Computed values

Q: What does PET-OMat-S+D3(BJ) (machine-learned potential) give for In5Sb4Bi (space group R3m, No. 160) ((0001) biaxial strain, ε = +2.4%)?
A: The strain energy Es is 10.15 meV/atom and the avg. in-plane stress (+ = tension) is 1.788 GPa.

Q: What does PBE give for ordered Hf0.75Zr0.25O2 (space group Amm2, No. 38) (+1% axial strain in the [001] direction)?
A: The cell volume per atom is 11.4 Å³/atom.

Q: What does PET-OMat-S (machine-learned potential) give for ZrCuPb (space group P63/mmc, No. 194)?
A: The bulk modulus K is 96 GPa.

Task: estimate the MACE-MPA-0 (machine-learned potential) result for TiAlN2 (space group Pmmn, No. 59).
Answer: wavenumber of the lowest-lying optical phonon at the Brillouin zone centre (negative if imaginary) 144.1 cm-1

Q: What does r2SCAN give for Zn7S6Se (space group Imm2, No. 44) ((001) biaxial strain, ε = -1%)?
A: The cell volume per atom is 19.8 Å³/atom.

Q: What does rev-vdW-DF2 give for InNbS2Se2 (space group Pm, No. 6)?
A: The formation energy from the elements is -0.70 eV atom⁻¹.

As measured, YAlO3 (Pnma) has a static permittivity of 15.7 (at 10 GHz).
Q: What does PBEsol give for yttrium orthoaluminate (space group R-3c, No. 167)?
A: The static dielectric constant ε0 is 56.5.

Task: estimate the BLYP result for ZrRuC (space group P-62m, No. 189).
Answer: wavenumber of the lowest-lying optical phonon at the Brillouin zone centre (negative if imaginary) 107.5 cm-1

Q: What does r2SCAN give for NiSi2 (space group Fm-3m)?
A: The density of states within about 0.2 eV of the Fermi energy is 0.272 states/eV per atom and the mean Fermi velocity ⟨vF⟩ is 7.216 10⁵ m/s.

Q: What does MACE-MPA-0 (machine-learned potential) give for barium hexafluorogermanate (space group R-3m, No. 166) (under biaxial strain of +2.4% in the (0001) plane, other dimensions fixed)?
A: The strain energy Es is 4.990 meV/atom and the avg. in-plane stress (+ = tension) is 2.069 GPa.

Task: estimate the PET-OMAD-S (machine-learned potential) result for C15 ScAl2 (space group Fd-3m) (+0.75% uniaxial strain along [111]).
Answer: cell volume per atom 17.8 Å³/atom

Q: What does PET-MAD-S 1.6 (machine-learned potential) give for BGaAl2Sb4 (space group Cm, No. 8)?
A: The G_Hill is 36.71 GPa, the VRH-averaged elastic modulus E is 91.50 GPa, the VRH Poisson's ratio is 0.246, the empirical Vickers hardness estimate is 5.543 GPa, the polycrystalline longitudinal sound velocity is 4.702 km s⁻¹ and the aggregate shear-wave velocity VS is 2.728 km s⁻¹.